DFT results

* Sc3As2 (Pnma), (013) surface: RPBE (remark: on (013), with the saddle 0.12 eV below the gas) barrier to splitting gaseous NH3 in RPBE 0.00 eV